reaction AlH3(N(CH3)3)* → AlH2(N(CH3)3)* + H* on Ir(111) precovered with 2.5 Me-amd per nm², 1.61 nm² cell, Me-amd: N,N'-dimethylacetamidinate
functional: rev-vdW-DF2
remark: this method missed its lab check on clean surfaces' barriers; the clean surface's cell may differ in width
energy of the transition state less that on the clean surface, both relative to the gas: 1.26 eV

reaction Rh(EtCp)(chd)* → Rh(chd)* + (EtCp)* on Rh(111) precovered with 10.2 H per nm², 1.57 nm² cell, chd: 1,3-cyclohexadiene
functional: rev-vdW-DF2
remark: this method missed its lab check on clean surfaces' barriers; the clean surface's value is doubtful; DFT didn't follow the whole path; the saddle is mainly another motion than the bond's breaking
energy of the transition state less that on the clean surface, both relative to the gas: 0.39 eV

CH3CH2I* → CH3CHI* + H* on Ru(0001) precovered with 1.3 hfac nm⁻², 1.59 nm² cell, hfac: hexafluoroacetylacetonate
functional: rev-vdW-DF2
remark: this method missed its lab check on clean surfaces' barriers; only an estimate, as no saddle converged; the clean surface's cell may differ in width; the clean surface's value is doubtful; further bonds break past the saddle
energy of the transition state less that on the clean surface, both relative to the gas: 0.18 eV